First-principles data

Formula & Space group & Case & Theory & Remark & Result \\
\hline
PtIn2 & Fm-3m & (111) surface, 7.3 Å film & PBE & doubtful: it includes the strain energy of another functional's geometry & surface energy 0.71 J m⁻² \\
beta-Ge3N4 & P63/m & (0001) surface, 6.2 Å film & PBE+D3(BJ) & - & CBM depth below vacuum 4.96 eV \\
monoclinic GeAs & C2/m & - & r2SCAN+D3(BJ) & - & reciprocal of the direction-averaged inverse hole effective mass 0.279 m₀ \\
Al$_{3}$N$_{2}$As & - & (100) thin film, about 10 Å thick (on the ordered crystal's own axes), with Sb for the outermost As & PBE & - & CBM depth below vacuum 3.79 eV \\
B2 RuTi (110) surface & - & 17.2 Å film & PBEsol & - & average DOS within approximately ±0.2 eV of the Fermi level 0.499 states/eV per atom \\
trigonal Y$_{3}$C$_{2}$I & P$\bar{3}$m1 & point defect V$_{\mathrm{I}}$[0], 24-atom cell, from the pure elements & PBE & - & defect formation enthalpy ΔH$_{f}$ 2.71 eV \\
AlSb & F-43m & neutral Al-on-Sb antisite, 32-atom cell, Al-rich & PBE+D4 & doubtful: it includes the strain energy of another functional's geometry & defect formation enthalpy ΔH$_{f}$ 2.16 eV \\
tetragonal HfZrC$_{2}$ & P4/mmm & point defect V$_{\mathrm{C}}$[0] (next to 2 Hf and 4 Zr), 32-atom cell, from the pure elements & PET-OMAD-S (machine-learned potential) & - & defect formation enthalpy ΔH$_{f}$ 1.35 eV \\
rhombohedral Li$_{4}$AgCuSb$_{2}$ & R3m & - & vdW-DF-C09 & doubtful: it includes the strain energy of another functional's geometry & ΔH$_{f}$ -0.41 eV atom⁻¹ \\
tetragonal Rb$_{4}$SrMgZn$_{2}$F$_{12}$ & I4/mmm & - & PET-MAD-S 1.6 (machine-learned potential) & - & ΔH$_{f}$ -3.23 eV atom⁻¹ \\
In2Ga4As5Sb & P3m1 & neutral In vacancy (next to 4 As), 36-atom cell & MS2 & doubtful: the moment doesn't fit the electron count, so bands are partly filled on this k-mesh & cell spin magnetic moment 0.776 μ_B; largest single-site spin moment (m$_{max}$) 0.174 μ_B \\
monoclinic NbMoS$_{4}$ & Cm & isolated sheet, 1 layer & PBE+D3(BJ) & - & average DOS within approximately ±0.2 eV of the Fermi level 0.489 states/eV per atom \\